Calculated properties

[HSE] ScCdInO4 (R3m), at 10 GPa: computed bandgap energy = 2.91 eV